HSE06 gives B2O6ScY (R-3) (temperature: 300) a lattice thermal conductivity in its best direction at 300 K by the Boltzmann equation in HSE06 of 10.11 W/(m K), a mean lattice thermal conductivity with one isotope of each element at 300 K by the Boltzmann equation in HSE06 of 9.69 W/(m K), a share of the heat-carrying phonons' scattering that is by four-phonon collisions at 300 K by the Boltzmann equation in HSE06 of 4.7 %, a free path beyond which half of the heat is carried at 300 K by the Boltzmann equation in HSE06 of 37.5 nm, a lattice thermal conductivity along a at 300 K by the Boltzmann equation in HSE06 of 10.11 W/(m K) and a lattice thermal conductivity along b at 300 K by the Boltzmann equation in HSE06 of 10.11 W/(m K). r2SCAN gives Ca2Cu7 (R-3m) a ratio of the second-greatest to the greatest of the three principal plasma energies of 0.76, a share of sunlight that a flat surface absorbs of 26 %, a transmittance of daylight through a film 200 nm thick of 0.00 %, a plasmonic quality −ε1/ε2 at 555 nm of 0.86, a reflectance at 555 nm of 63 % and a contrast of the reflectance between polarisations at 555 nm of 6 points. r2SCAN gives Zr2TaC2 (C2/c) a density of 8.71 g/cm³, a cohesive energy of 7.73 eV/atom and a states at Fermi level of 0.32 per eV per atom. PBEsol gives a (100)-oriented surface of SiTi3 (P4_2/n) a work function of 3.83 eV. r2SCAN gives C2GeTi3 (P6_3/mmc) a product of λ and the phonons' mean square energy in r2SCAN, with any correction for spin-orbit coupling of 490 meV² and a logarithmic mean energy of the phonons that couple in r2SCAN, with any correction for spin-orbit coupling of 29.9 meV. r2SCAN gives S2Sc4Si (Cmc2_1) (spin-orbit: if heavy) a logarithmic mean energy of the phonons that couple in r2SCAN, with any correction for spin-orbit coupling of 19.6 meV, a London penetration depth without defects in r2SCAN, with any correction for spin-orbit coupling of 105 nm, a coherence length without defects in r2SCAN, with any correction for spin-orbit coupling of 1090 nm and a product of λ and the phonons' mean square energy of 225 meV². r2SCAN, with independent particles predicts that Sc2MgRh5B2 (P4/mbm) has a film's extinction coefficient k at 193 nm of 2.04 and a film's refractive index n at 193 nm of 1.42. r2SCAN predicts that Cs2Cu2Se4Ti (P4_2/mcm) has a shear modulus of 19 GPa and a Young's modulus of 48 GPa.